Computed values

formula, symmetry, system, functional, remark, result
MoCa2N3, P-1, "(100) facet, 9.8 Å thin film", HSE, -, theoretical energy gap 1.37 eV
PdPt2La3Mg3, P-62m, "(10-10) facet, 6.6 Å thin film", r²SCAN, -, theoretical energy gap 0.00 eV
MoSeTe, P-3m1, "neutral Te vacancy (site 2 of 2), vs. pure elements, 36 atoms/cell", PET-OMat-S (machine-learned potential), doubtful: it includes the strain energy of another functional's geometry, formation energy E_f 2.34 eV
Ba2CuAg3O4, C2/m, -, r²SCAN, -, direction-averaged hole mass mh (harmonic mean) 0.844 m_e; alloy formation enthalpy from the I41/amd parent compounds BaAg2O2 and BaCu2O2 -3.078 meV atom⁻¹
Al6MnSi2, P-62m, "(10-10) facet, 5.9 Å thin film", DFT-LDA, -, net magnetization 0.15 μ_B/atom
SnRu2Zr, P4/mmm, "neutral Ru vacancy, vs. pure elements, 32 atoms/cell", PET-OMat-S (machine-learned potential), -, formation energy E_f 1.14 eV
Mg3BN3 (magnesium boron nitride), P4/mmm, "P incorporated on the N sublattice (6-fold site), site fraction 1/24", r²SCAN, -, lattice constant a 3.122 Å; length of lattice vector c 7.942 Å; mean distance between the dopant and its 6 nearest neighbours 2.370 Å; lattice volume change on a per-atom basis 3.712 %
Cu3LaGe2, P6_3/mmc, "Ga incorporated on the Ge sublattice, site fraction 1/12", MS1, doubtful: it includes the strain energy of another functional's geometry, substitution energy E_sub 0.08 eV
Au2Mg5Ba, Immm, "Ca incorporated on the Mg sublattice (2-fold site), site fraction 1/20", r²SCAN, -, substitution energy E_sub 0.08 eV
Al2Ta3ZrC2, P3m1, "neutral interstitial Al, vs. pure elements, 32 atoms/cell", r²SCAN, -, formation energy E_f 1.18 eV
In5As3S3, Pm, "neutral In vacancy (next to 3 As and 1 S), 33-atom cell", GGA-PBEsol, "doubtful: the moment doesn't fit the electron count, so bands are partly filled on this k-mesh", total magnetic moment per cell 0.527 μ_B; largest atomic spin magnetic moment 0.080 μ_B
NiRhMg2Sb2, Ibam, -, HSE, doubtful: it includes the strain energy of another functional's geometry, formation enthalpy -0.56 eV/atom
MoP (molybdenum phosphide), P6_3/mmc, +1% biaxial strain in the (0001) plane, r²SCAN, -, DOS near EF (about ±0.4 eV) 0.385 states/eV per atom
TaZrCrC3, Imm2, "(010) facet, 6.7 Å thin film", r²SCAN+rVV10, -, surface energy γ 1.92 J m⁻²
Ni4HfP2, P4_2/mnm, "neutral antisite P on the Ni sublattice, 28-atom supercell", r²SCAN, -, "avg. 1NN radial relaxation around the defect (+ outward, − inward) -0.023 Å; maximum host-atom displacement Δr_max 0.425 Å"
PdCo, -, "(0001)-oriented film, film thickness ~8 Å, {111}-oriented with respect to the parent cubic axes, Pt in place of the outermost Pd", DFT-LDA, -, net magnetization 0.96 μ_B/atom